When a Cl atom (bonded to Cl) of intact adsorbed Cl2 on fluorinated m-HfO2(001) with 7.6 bridging F/nm² (coverage 0.95 × 10¹⁴ cm⁻²) is calculated with r2SCAN ΔSCF on r2SCAN+rVV10 geometries (remark: not checked against measurements; one of several forms of this termination; the surface is metastable, as it has a lower form), the initial-state part of the Cl 2p3/2 shift (relative to Cl bonded to Cl in gaseous Cl2) is 0.17 eV.
When a Cl atom (in Cl3Ti; bonded to Ti; Cl-Ti 2.19 Å) of the adsorbed product of the step TiCl4 → TiCl3* + Cl* on pristine p(2×2)-reconstructed Ge(100) with buckled dimers (coverage 0.78 × 10¹⁴ cm⁻²) is calculated with r2SCAN ΔSCF on r2SCAN+rVV10 geometries (remark: not checked against measurements; the product may have lower forms), the initial-state part of the Cl 2p3/2 shift (relative to Cl bonded to Ti in gaseous TiCl4) is -0.11 eV.